1. bare TiN(100), reaction MoCl5 → MoCl4* + Cl* at a full inhibitor layer of thiophene (bound by thiophene → C4H3S* + ½ H2; 3.9 per nm²), less one molecule per cell,, 1.78 nm² cell: rev-vdW-DF2//r²SCAN+rVV10 (remark: not checked against measurements) ΔE‡ (from the adsorbed state) 0.40 eV
2. bare β-Ga2O3(010), ligand transfer O* + Hhfac → O-H* + hfac*, which hands hfac to a top Ga atom (originally bonded to 3 O), 1.37 nm² cell: r²SCAN+rVV10 (remark: not checked against measurements; no saddle was found; the surface is metastable, as it has a lower form) activation energy from the initial state 0.00 eV
3. Cl-covered Si(111), reaction SiH2(g) + Cl* → SiH2Cl* (insertion in a surface bond) at a surface Si atom, 1.15 nm² cell: HSE06-D3(BJ)//r²SCAN+rVV10 (remark: not checked against measurements; other bonds change too; the saddle covers only part of the step; the saddle may be that of another motion) forward barrier from an intermediate state 2.22 eV
4. amorphous SiO₂ with 4.1×10¹⁴ OH/cm², reaction O-H* + Mo(C6H6)2 → O-Mo(C6H6)(C6H6·H)* at a full inhibitor layer of (dimethylamino)trimethylsilane (bound by SiMe3(NMe2) + H* → SiC3H9* + C2H7N; 2.8 per nm²), less one molecule per cell,, 1.45 nm² surface unit cell: HSE06-D3(BJ)//r²SCAN+rVV10 (remark: not checked against measurements; one patch of a glass that a learned potential made; the slab has a lower form) ΔE‡ (from the adsorbed state) 2.38 eV
5. chlorinated monoclinic HfO₂(1̄11), with 2.3 terminal Cl and 6.9 bridging Cl per nm², etch step *HfCl3 + HCl(g) → *HfCl3-Cl + H (on 1 O) (HCl splitting its H-Cl bond), surface unit cell of 1.31 nm²: r²SCAN+rVV10 (remark: not checked against measurements; includes the strain of a crowded layer) ΔE‡ relative to the adsorbed state 1.46 eV, ETS relative to the separated reactants 1.18 eV, activation energy of the reverse reaction 0.26 eV, highest overall barrier between any state and a later state on the energy profile 1.46 eV
6. OH- and NH-terminated β-Si₃N₄(0001) (6.0 OH/nm², 6.0 NH/nm²), reaction N-H* + HfI4 → N-HfI3* + HI, 1.50 nm² surface unit cell: HSE06-D3(BJ)//r²SCAN+rVV10 (remark: r2SCAN+rVV10 missed its lab check on barriers; includes a surface proton's move; other bonds change too; the saddle may be that of another motion; the slab has a lower form) ΔE‡ (from the adsorbed state) 2.56 eV
7. fluorinated α-Al2O3(0001), with 15.3 F per nm², ligand transfer F* + Zn(CH3)2 → CH3* + ZnF(CH3), which hands CH3 to a top Al atom (originally bonded to 3 O and 3 F), 1.37 nm² cell: ωB97M-V//r²SCAN+rVV10 (remark: r2SCAN+rVV10 missed its lab check on barriers; a surface atom is also pulled from its site) ΔE‡ relative to the adsorbed state 1.75 eV, ETS relative to the separated reactants 1.45 eV, reverse activation barrier relative to the adsorbed products 0.39 eV
8. clean Si(001)-(2×1) apart from the reaction site, reaction Cl* + H* → HCl(g) (recombinative desorption) at facing atoms of two dimer rows (Ge-Cl and Ge-H), surface cell area 2.36 nm²: rev-vdW-DF2//r²SCAN+rVV10 (remark: r2SCAN+rVV10 missed its lab check on barriers; a state with two lone dangling bonds may have a lower, spin-polarized form) reaction barrier 1.02 eV, Ea,rev (from adsorbed products) 0.10 eV, overall kinetic barrier for reaction and desorption (largest cumulative climb between any state and a later one) 1.30 eV
9. bare Mo(110) slab, reaction [C6H17N2Si]* + Mo(NMe2)4 → NMe2* + [C6H17N2Si]Mo(NMe2)3* (Mo(NMe2)4 = tetrakis(dimethylamido)molybdenum) at a full inhibitor layer of bis(dimethylamino)dimethylsilane (bound by SiMe2(NMe2)2 → SiC6H17N2* + ½ H2; 2.0 per nm²), 1.54 nm² surface unit cell: optB88-vdW//r²SCAN+rVV10 (remark: not checked against measurements; a structure isn't fully relaxed; from a constrained structure, not a true saddle; its electronic state is in doubt) ΔE‡ (from the adsorbed state) 3.70 eV
10. AlOF (amorphous), ligand transfer F* + TiCl4 → Cl* + TiFCl3, which hands Cl to a top Al atom (originally bonded to 4 F and 2 O), surface unit cell of 1.39 nm²: HSE06-D3(BJ)//r²SCAN+rVV10 (remark: r2SCAN+rVV10 missed its lab check on barriers; a higher saddle may lie on the way; a lower path may exist; one site of one small amorphous model; the barrier may be largely the molecule's release from another site; the starting site has a lower form) ΔE‡ relative to the adsorbed state 1.74 eV, ETS relative to the separated reactants 0.09 eV, reverse activation barrier relative to the adsorbed products 0.74 eV
11. bare W(110) slab, reaction BuNH2 → C4H10N* + H* (by N-H scission; BuNH2 = butylamine), 1.13 nm² surface unit cell: optB88-vdW//r²SCAN+rVV10 (remark: r2SCAN+rVV10 missed its lab check on barriers) ΔE‡ (from the adsorbed state) 0.95 eV, apparent activation energy relative to the separated reactants -0.69 eV
12. bare Ru(0001) slab, reaction Ru(tmm)(CO)3 → Ru(tmm)(CO)2* + CO* (Ru(tmm)(CO)3 = tricarbonyl(trimethylenemethane)ruthenium), 1.01 nm² surface unit cell: rev-vdW-DF2//r²SCAN+rVV10 (remark: r2SCAN+rVV10 missed its lab check on barriers; an unconfirmed saddle; the adsorbed molecule has a nearly broken bond) ΔE‡ (from the adsorbed state) 0.20 eV